- RhIrPt2 (space group P4mm): DFT (r2SCAN) ε″ (interband, 0.5 eV) 226, ε″ (interband, 0.75 eV) 127, ε″ (interband, 1 eV) 86, ε″ (interband, 1.25 eV) 51, ε″ (interband, 1.5 eV) 38, ε″ (interband, 2 eV) 27
- La<sub>2</sub>PdO<sub>2</sub> (space group I4/mmm, tetragonal): r2SCAN shifted to the HSE06 gap n<sub>o</sub>(589 nm) 1.70, RI at 589 nm (along c) 3.74
- NaLi<sub>3</sub>Pa<sub>4</sub>O<sub>12</sub> (space group Im-3, cubic): DFT (r2SCAN) average atomic basin volume of sodium from Bader analysis 9.3 Å3, average atomic basin volume of lithium from Bader analysis 3.7 Å3, average atomic basin volume of protactinium from Bader analysis 15.8 Å3, average atomic basin volume of oxygen from Bader analysis 15.7 Å3
- barium titanate (space group C222<sub>1</sub>, orthorhombic): hybrid DFT (HSE06) calculated electronic band gap 3.60 eV; vs experiment: BaTiO3 (P4mm): band gap = 3.3 eV (n-type)
- Ni<sub>2</sub>InSn<sub>2</sub> (space group Pmmn, orthorhombic): DFT (r2SCAN) ΔE<sub>f</sub> -0.11 eV/atom
- MgNiO<sub>2</sub> (space group R-3m, rhombohedral): hybrid DFT (HSE06) calculated direct band gap 5.22 eV
- Rb<sub>4</sub>CePa<sub>3</sub>O<sub>12</sub> (space group Im-3m, cubic): DFT (r2SCAN) average QTAIM charge of Rb 0.84 e, average QTAIM charge of Ce 2.38 e, average QTAIM charge of Pa 2.95 e, average QTAIM charge of O -1.22 e
- C<sub>12</sub>H<sub>14</sub>I<sub>2</sub>N<sub>2</sub>O<sub>8</sub> (space group P-1, triclinic): hybrid DFT (HSE06) calculated electronic band gap 4.62 eV
- RbGdBeS<sub>3</sub> (space group Cmcm, orthorhombic): hybrid DFT (HSE06) calculated electronic band gap 3.51 eV
- Ag<sub>6</sub>SiF<sub>12</sub> (space group R-3, rhombohedral): DFT (r2SCAN) local magnetic moment on Ag 0.22 Bohr magnetons
- Hf<sub>3</sub>Co<sub>2</sub>Ir (space group Cmmm, orthorhombic): DFT (r2SCAN) L* (CIELAB colour) 72, color coordinate a* 1, yellowness (b*) -4, C* (CIELAB color) 4
- Sc6Ag5Au (space group Cmmm): DFT (r2SCAN) D(E<sub>F</sub>) 0.68 per eV per atom
- Sc<sub>4</sub>PtCu<sub>2</sub>Ag (space group R-3m, rhombohedral): DFT (r2SCAN) D(E<sub>F</sub>) 0.63 per eV per atom
- BaCuIn6 (space group P4/mmm): DFT (r2SCAN) minimum In–In interatomic distance 2.79 Å, NN Cu–In separation 2.83 Å, NN Ba–In separation 3.71 Å
- WP2O7 (space group P21): r2SCAN+U effective valence band density of states (300 K) 4.9e+20 cm⁻³, spacing between the uppermost valence band and the next one of like spin 0.00 eV, energy spacing ΔE between the α- and β-spin valence-band tops 2.11 eV
- C<sub>9</sub>H<sub>4</sub>CoN<sub>2</sub>O<sub>4</sub> (space group P2<sub>1</sub>/c, monoclinic): r2SCAN+rVV10 average atomic basin volume of cobalt from Bader analysis 10.9 Å3, average atomic basin volume of carbon from Bader analysis 8.5 Å3, average atomic basin volume of oxygen from Bader analysis 14.9 Å3, average atomic basin volume of nitrogen from Bader analysis 14.3 Å3, average atomic basin volume of hydrogen from Bader analysis 4.3 Å3
- Cs3(BF4)F2 (space group Cmc21): DFT (r2SCAN) ΔE<sub>f</sub> -3.04 eV/atom
- Li<sub>6</sub>Ru<sub>2</sub>O<sub>7</sub> (space group P-1, triclinic): hybrid DFT (HSE06) calculated electronic band gap 0.88 eV
- LaY2ZrN4 (space group P2/m): DFT (r2SCAN) unscreened intraband plasma energy 4.51 eV, lowest principal unscreened plasma frequency 4.33 eV, lowest plasmon energy ħω_pl 1.60 eV, threshold photon energy ħω_ib for interband absorption 0.83 eV, transparency window width above the plasmon energy 0.44 eV, absorptance averaged over the solar spectrum in the opaque limit 57 %
- MgAgZn<sub>2</sub> (space group I-4m2, tetragonal): DFT (r2SCAN) plasma frequency ω<sub>p</sub> 7.69 eV, r.m.s. Fermi speed 12.8 ×10⁵ m/s, bulk resistivity × electron mean free path 11.0 ×10⁻¹⁶ Ω m², smallest intraband plasma frequency 7.46 eV, highest plasma frequency ω<sub>p</sub> in any direction 7.80 eV, ρλ product along the best axis 10.8 ×10⁻¹⁶ Ω m²
- Zr<sub>5</sub>Si<sub>2</sub>Sb<sub>2</sub> (space group Cmce, orthorhombic): DFT (r2SCAN) volume-normalized absorption cross section of a small nanosphere in water (400–700 nm) 14 μm²/μm³, volume-normalized absorption cross section of a small nanosphere in water (700–1350 nm) 6.2 μm²/μm³
- YZnGa (space group Imm2, orthorhombic): DFT (r2SCAN) main component V<sub>zz</sub> of the EFG tensor at Zn 5.35 ×10²¹ V/m², Zn-site field-gradient asymmetry parameter 0.01, Zn quadrupolar coupling constant C<sub>Q</sub> (absolute value) 15.8 MHz, frequency of the uppermost Zn NQR line 4.73 MHz, main component V<sub>zz</sub> of the EFG tensor at Ga 7.18 ×10²¹ V/m², Ga-site field-gradient asymmetry parameter 0.02
- LuRhAl (space group Pnma, orthorhombic): DFT (r2SCAN) volume per atom 18.2 Å3/atom
- Mn<sub>5</sub>Si<sub>3</sub> (space group Cmmm, orthorhombic): DFT (r2SCAN) NN Mn–Si separation 2.39 Å
- Eu<sub>4</sub>OCl<sub>6</sub> (space group P6<sub>3</sub>mc, hexagonal): r2SCAN+rVV10 electron mass m* in the basal (ab) plane 0.49 mₑ, electron effective mass along [001] 0.42 mₑ
- nickel germanide (space group P6<sub>3</sub>/mmc, hexagonal): DFT (r2SCAN) D(E<sub>F</sub>) 0.44 per eV per atom
- C<sub>10</sub>H<sub>14</sub>N<sub>2</sub>O<sub>5</sub> (space group P1, triclinic): r2SCAN+rVV10 electron DOS mass m<sub>de</sub> 9.7 mₑ, conduction band effective density of states N<sub>c</sub> at 300 K 7.6e+20 cm⁻³, energy separation between the two lowest conduction bands 0.26 eV, effective mass (holes) 7.5 mₑ, hole DOS effective mass 9.1 mₑ, effective valence band density of states (300 K) 6.9e+20 cm⁻³
- CoRuO<sub>4</sub> (space group P2<sub>1</sub>/c, monoclinic): r2SCAN+U electron effective mass along a direction 11° from [100] 3.4 mₑ, electron effective mass along b 7.2 mₑ, electron m* at 11° relative to the a–b plane normal 11 mₑ
- Fe2Rh (space group I4/mmm): DFT (r2SCAN) resistivity–mean free path product along the worst axis 11.2 ×10⁻¹⁶ Ω m², spin polarization of the current 50 %
- Pd<sub>2</sub>PtAs (space group Cmcm, orthorhombic): DFT (r2SCAN) D(E<sub>F</sub>) 0.37 per eV per atom
- Bi<sub>5</sub>Ga<sub>3</sub>Cl<sub>12</sub> (space group R-3c, rhombohedral): r2SCAN+rVV10 slope of E<sub>g</sub> versus pressure -19.3 meV/GPa, calculated derivative of the band gap with respect to ln V 0.39 eV, calculated direct-gap volume deformation potential a<sub>V</sub> -0.05 eV, inverse volume compressibility 19.9 GPa
- BaCrTe3 (space group Pbcm): r2SCAN+rVV10 average atomic basin volume of barium from Bader analysis 27.5 Å3, average atomic basin volume of chromium from Bader analysis 12.7 Å3, average atomic basin volume of tellurium from Bader analysis 37.7 Å3